First-principles data

## HfOI$_{2}$ in R3m, at 1.5 GPa
DFT-LDA results
calculated energy gap: 0.9 eV